DFT results

r2SCAN run on Mn2VTi [Fm-3m, cubic] finished: Poisson ratio = 0.14, hydrostatic bulk modulus = 57.5 GPa, universal anisotropy index = 1.3
r2SCAN run on Ti2MnFe [P4/mmm] finished: Poisson ratio = 0.12, hydrostatic bulk modulus = 52.6 GPa, universal anisotropy index = 0.59
r2SCAN run on CrAsP [C2/m] finished: Poisson ratio = 0.11, hydrostatic bulk modulus = 86.7 GPa, universal anisotropy index = 0.63